low-density non-crystalline InGaZnO4 (mass density 4.75 g/cm³), O atom (bonded to 1 In and 2 Ga; 2.96 Å from the defect) at an O vacancy holding one H (charge -1; as H on metal; the missing O was bonded to 1 In, 2 Ga and 1 Zn; nearest metals Ga at 1.9 Å, Ga at 2.2 Å, In at 2.3 Å, Ga at 2.9 Å and Zn at 3.0 Å); r2SCAN (remark: not checked against measurements; a learned potential made the glass; metals trap two of the electrons, and in HSE06 such forms are almost never as stable as charge +1; without the cell's charged background, about 0.2 eV higher per unit of positive charge; with the core hole its sign may differ); initial-state O 1s core-level binding energy shift relative to the O average in the defect-free film -0.22 eV; initial-state oxygen 1s core-electron binding energy minus that of the same atom without the defect 0.03 eV